Simulation summary

DFT (PBEsol) predicts that the band of the symmetric N-H stretch of NH2 bonded to Si (2 modes per cell) at the reacting site after the step N-H* + HfCl4 → N-HfCl3* + HCl on (NH2 + H)/Si(100)-(2×1) with one pair on every dimer and all pairs oriented alike along the row (1.2 nm² per periodic cell) (remark: the product may have lower forms) has an intensity-weighted mean harmonic frequency of 3411 cm⁻¹.
rev-vdW-DF2 gives the band of the antisymmetric deformation of CH3 bonded to N (mixed with the umbrella of CH3 bonded to N; 8 modes per cell) at the reacting site after the step O-H* + SiMe2(NMe2)2 → O-SiMe(NMe2)2* + CH4 on α-cristobalite SiO2(101) with 4.9 single silanols per nm² (1.6 nm² cell) (remark: such values missed their lab check in r2SCAN+rVV10; the product may have lower forms) an intensity-weighted mean harmonic frequency of 1449 cm⁻¹.